First-principles data

| Crystal | Symmetry | Case | Functional | Remark | Result |
|---|---|---|---|---|---|
| amorphous InGaZnO4 generated with a cooling rate of 270 K/ps | - | O atom (bonded to 1 In and 3 Ga; 3.76 Å from the defect) at an O vacancy holding one H (charge +1; as H on metal; the missing O was bonded to 1 In, 1 Ga and 1 Zn; nearest metals Ga at 2.0 Å, In at 2.1 Å, Zn at 2.7 Å, In at 3.1 Å and Ga at 3.4 Å) | HSE06 on r2SCAN geometries | such values missed their lab check; a learned potential made the glass | oxygen-17 quadrupolar coupling C_Q 2.29 MHz |
| the gas-phase dissociation Zn(CH2Ph)Cl⁺ → ZnCl⁺ + CH2Ph | - | - | ωB97M-V//ωB97X-D3(BJ) | not checked against measurements | ΔE_diss(0 K) 3.35 eV |
| Na–Tl pair (neutral atoms, isolated) | - | lowest-energy electronic solution found, head-on encounter, energy as E_CM | scalar-relativistic Hartree-Fock | not checked against measurements | minimum internuclear distance at a collision energy of 300 eV 0.787 Å; minimum internuclear distance at a collision energy of 1000 eV 0.552 Å; minimum internuclear distance at a collision energy of 3000 eV 0.379 Å |
| ScSi | Cmcm | (021) surface, outer planes as cut: Sc/Sc/Si/Si at depths of 0.0/0.2/1.3/1.8 Å, axes: 4.0 × 9.9 × 3.7 Å | optB88-vdW//rev-vdW-DF2 | not checked against measurements | WF 3.4 eV |
| gas-phase dissociative ionization e⁻ + Zr(NH2)(NMe2)2 → Zr(NMe2)2⁺ + NH2 + 2 e⁻ | - | - | ωB97M-V//ωB97X-D3(BJ) | not checked against measurements | thermodynamic threshold (T = 0 K) 9.92 eV |
| orthorhombic Sb2Se3 | - | Y_Sb, 4c site, 6-fold coordinated by selenium, average site–Se distance 2.95 Å | r2SCAN+rVV10 with HSE06 band edges | - | no-phonon line energy for electron trapping by the defect in charge state +2 0.85 eV; Franck-Condon shift d_FC for capture of an electron by a center of charge +2 0.98 eV; mean phonon energy ħω for electron capture at q = +2 9 meV; lower bound on the electron–phonon coupling strength (Huang–Rhys S) for electron capture at defect charge +2 105.1; classical ΔE_b for nonradiative electron capture at charge +2 0.00 eV |
| gas-phase reaction GaI3 + H2S → GaI2(SH) + HI | - | - | CCSD(T)//PBE0-D3(BJ) | not checked against measurements; the barrier from the reactants' complex may be much higher | H_TS − ΣH(separated reactants) at 298 K, one step 37.3 kJ/mol |
| tBuNH2 adsorbed on β-Si3N4(0001) with 6.0 NH2 and 6.0 NH per nm² | - | 0.67 intact molecules per nm² | ωB97M-V//r2SCAN+rVV10 | not checked against measurements | energy of adsorption, negative when adsorption is favorable -0.51 eV |
| the gas-phase reaction Sn(OMe)4 + HF → SnF(OMe)3 + MeOH | - | - | ωB97M(2)//PBE0-D3(BJ) | not checked against measurements; the saddle lies below the separated products; the reactants first form a complex; the barrier from the reactants' complex may be much higher | H_TS − ΣH(separated reactants) at 298 K, one step -34.1 kJ/mol |
| gaseous MoO2(acac) | - | name: (acetylacetonato)dioxomolybdenum | B2GP-PLYP-D3(BJ)//ωB97X-D3(BJ) | not checked against measurements; a ground state's spin is unsure | electron affinity E(optimized neutral) − E(optimized anion) 1.22 eV; vertical detachment energy of the anion 1.45 eV |
| amorphous phase of In-Ga-Zn-O with 3:1:2 cation stoichiometry | - | O atom (bonded to 4 In; 3.21 Å from the defect) at interstitial H (charge +1; as a hydroxyl; nearest metals Ga at 2.4 Å, In at 2.6 Å, In at 2.6 Å, Zn at 2.7 Å and In at 2.8 Å) | LAK on r2SCAN geometries | such values missed their lab check; a learned potential made the glass | oxygen-17 quadrupolar coupling C_Q 1.54 MHz |
| amorphous In-Ga oxide (In:Ga = 3:1) | - | Ga atom (neighbours O at 1.80, 1.83 and 1.85 Å; H at 1.69 Å; nearest metal Ga at 3.11 Å; 1.69 Å from the defect) at an O vacancy holding one H (charge +1; as H on metal; the missing O was bonded to 2 In and 2 Ga; nearest metals Ga at 2.0 Å, In at 2.1 Å, Ga at 2.3 Å, In at 2.7 Å and Ga at 3.3 Å) | r2SCAN ΔSCF | not checked against measurements; a learned potential made the glass; without the cell's charged background, about 0.2 eV higher per unit of positive charge | Ga 2p core-level shift (CLS) from the mean Ga binding energy in the pristine film -0.10 eV |
| hexagonal La2O3 | - | Bi_La | r2SCAN meta-GGA | - | d_NN(Bi–O) at q = -4 2.41 Å; Bi off-site displacement, q = -4 0.77 Å |
| gas-phase reaction Sc(nPr)Cl2 → ScCl2 + nPr | - | - | a collision-limit estimate on r2SCAN-D4//PBE0-D3(BJ) | not checked against measurements | log10(k∞,max/s⁻¹) at 200 °C -10.2; log10(k∞,max/s⁻¹) at 300 °C -5.0; log10(k∞,max/s⁻¹) at 400 °C -1.4 |
| 4H-CSi | P63mc | W_Si, 4H, Si(k) site, q = +2 | HSE06 (partly with r2SCAN force constants) + T-matrix | not checked against measurements; the defect's scattering is probably a little low; a weak resonance can come from the cell's size; from a small supercell, whose images affect the defect strongly | frequency of resonant phonon scattering 3.7 THz |
| breaking of the Si-N bond in a cluster model of SiCN, Si(NH2)3-N(CH3)2, on reaction with F⁻ in the aqueous phase | - | extra explicit waters: 3, etchant: 1 M, mechanism: associative | ωB97M-V/SMD//B3LYP-D4 | this method missed its lab check | G(reactant complex) − G(separated reactants) at 25 °C 29.7 kJ/mol; first transition-state free energy referenced to the reactants at infinite separation (silicon–fluorine bond formation, 25 °C) 70.9 kJ/mol; relative Gibbs energy of intermediate 1 (adduct, 25 °C, separated reactants = 0) 55.9 kJ/mol; relative Gibbs energy of the adduct INT2 (25 °C, separated reactants as zero) 33.2 kJ/mol; G_rel of the 3rd TS (Si-N bond-breaking step, T = 25 °C, zero at isolated reactants) 50.2 kJ/mol; relative Gibbs energy of the post-reaction complex (25 °C, separated reactants as zero) -6.2 kJ/mol |
| SiI2(ads) on Ti5Si3(0001) with Si/Ti termination | - | - | rev-vdW-DF2 | this method missed its lab check; the program warned about an electronic state; some starts fell apart, so it may be short-lived | E_ad (negative = bound) -3.95 eV; energy of formation from HI(g), SiH4(g) and H2(g) -4.04 eV |
| interstitial-type O defect near the boundary of non-crystalline HfO2 on non-crystalline InGaZnO4 | - | 3.9 Å from interface 1 in a-HfO2, coordinated by 3 Hf and 1 O in the +2 charge state and by 3 Hf in the -2 charge state | HSE06 hybrid DFT | one site in one model | spin-only total magnetic moment of the supercell, charge state +1 1 μ_B; nearest-neighbor distance of the O atom, to O, charge state +1 1.303 Å; intrinsic atomic orbital (IAO) partial charge of O in charge state +1 -0.25 e; maximum Hirshfeld spin moment on a single atom (O), charge state +1 0.54 μ_B |
| gaseous MnOBr | - | name: bromooxomanganese | CCSD(T)//ωB97X-D3(BJ) | not checked against measurements | ionisation energy (vertical) 10.35 eV; adiabatic ionization potential with rearrangement of the cation 9.50 eV; vertical EA 2.70 eV; electron affinity E(optimized neutral) − E(optimized anion) 2.84 eV; vertical detachment energy of the anion 2.97 eV |
| β-Ga2O3 | C2/m | vacancy of O next to interstitial H, on the O site with 3 Ga neighbours at a mean 1.91 Å, net spin 1 μB at charge +2 and 0 μB at charge +1, in a metastable form at charge +2 | DD-r2SCAN | one charge is never the lowest (negative U); the pair isn't bound at some charges; such barriers missed their lab check, and real ones can be far lower | classical electron capture barrier at charge +2 from the configuration coordinate diagram 1.49 eV |
| loss of Cl⁻ from CFCl2I on gas-phase electron attachment to leave neutral CFClI | - | - | B2GP-PLYP-D3(BJ)//ωB97X-D3(BJ) | not checked against measurements | thermodynamic threshold (T = 0 K) -0.45 eV |
| (2×1) reconstruction of clean Si(001) | - | band of the wag of AsH2 bonded to Si (one mode per cell) at the reacting site after the step AsH3(g) → AsH2* + H* (at the two atoms of one dimer (bare Si and bare Si)), cell area 2.4 nm² | DFT (PBEsol) | not checked against measurements; the product may have lower forms | integrated IR absorption intensity per cell, polarised along the surface normal 3.6 km/mol |
| NTa | Fm-3m | random substitution of tantalum by silicon, Ta-site fraction 6%, overall site fraction 2.9/100 | DFT (PBEsol) | the perfect host distorts too | typical nearest-neighbour Si–Si separation 3.84 Å; typical separation of Si from its nearest Ta neighbour 3.04 Å; typical separation of Si from its nearest N neighbour 1.85 Å; typical nearest-neighbour Ta–Ta separation 2.85 Å; typical separation of Ta from its nearest N neighbour 2.16 Å; typical nearest-neighbour N–N separation 2.86 Å |
| gas-phase dissociative ionization e⁻ + GeMe3(NEtMe) → GeMe3⁺ + NEtMe + 2 e⁻ | - | - | B2GP-PLYP-D3(BJ)//ωB97X-D3(BJ) | not checked against measurements | thermodynamic threshold (T = 0 K) 9.50 eV |